Simulation summary

We ran r2SCAN+rVV10 on the reaction C2H5S* → C2H5* + S* at a full inhibitor layer of diethyl sulfide (bound by Et2S → C2H5S* + C2H5*; 2.5 per nm²) on bare ruthenium(0001) (1.57 nm² cell) and found that its dTS(S–C) of the bond cleaved in the reaction is 2.19 Å, its lower bound for the imaginary normal-mode frequency of the first-order saddle point is 311 cm^-1 and its ΔZPE‡ is -0.07 eV.